| formula | space group | theory | result |
|---|---|---|---|
| PdAu2 | R-3m | DFT-r2SCAN | Im ε_inter at ħω = 0.5 eV 28; Im ε_inter at ħω = 0.75 eV 31; Im ε_inter at ħω = 1 eV 37; Im ε_inter at ħω = 1.25 eV 29; Im ε_inter at ħω = 1.5 eV 21; Im ε_inter at ħω = 2 eV 14 |
| LaSi3 | Cmcm | DFT-r2SCAN | Im ε_inter at ħω = 3 eV 12; Im ε_inter at ħω = 5 eV 10 |
| NbPt8Zn2 | C2/m | DFT-r2SCAN | Im ε_inter at ħω = 3 eV 19; Im ε_inter at ħω = 5 eV 6.6 |
| Pd4Pt2Zn | C2/m | DFT-r2SCAN | Im ε_inter at ħω = 0.5 eV 178; Im ε_inter at ħω = 0.75 eV 100; Im ε_inter at ħω = 1 eV 69; Im ε_inter at ħω = 1.25 eV 46; Im ε_inter at ħω = 1.5 eV 35; Im ε_inter at ħω = 2 eV 20 |